Computed values

CoSi₂ [Fm3̄m, No. 225], fluorite-type structure, in uniaxial strain normal to (100), lateral lattice held | DFT (r2SCAN) (remark: run without spin, though a magnetic state lies lower at the highest stress) | spacing of the Si-Si neighbours stretched most by the load at 15% strain in tension 3.055 Å | spacing of the Si-Si neighbours stretched most by the load at 18% strain in tension 3.135 Å | spacing of the Si-Si neighbours stretched most by the load at 21% strain in tension 3.214 Å | spacing of the Si-Si neighbours stretched most by the load at 24% strain in tension 3.294 Å
MoSi₂ [I4/mmm, No. 139], C11b crystal, pulled along [100], hydrostatic confining pressure held at 4 GPa, other stresses relaxed, stress and strain exclude the hydrostatic preload | DFT (r2SCAN) | spacing of the Si-Si neighbours stretched most by the load at 12.5% strain in tension 2.709 Å